Computed values

Compound	Space group	System	Theory	Surface energy [J/m²]
trigonal VSiC2 (11-20)	P3m1	7.8 Å slab	MACE-MPA-0 (machine-learned potential)	2.12
rhombohedral TaSiC2 (11-20)	R3m	9.6 Å slab	GGA-PBEsol	2.06